formula, symmetry, functional, remark, result
AgCuGe₂La₂, "P-6m2, no. 187", r²SCAN, -, (ρλ)_c 213.2 10⁻¹⁶ Ω m²
In2GaBSbP3, Pmm2, HSE, doubtful, electron effective mass m* 0.14 m_0